DFT results

Hf4S5ClSe2 in P3m1 (two widely spaced dopants) was studied in PBE+D3(BJ), where its energy of the pair relative to the two isolated defects equals 0.018 eV.
Within GGA-PBE, a neutral missing aluminum atom in ordered In0.5Ga0.25Al0.25Sb in R3m (calculated in a cell of 32 atoms) is found to have a theoretical energy of the lowest unoccupied state relative to the highest occupied state of 0.000 eV.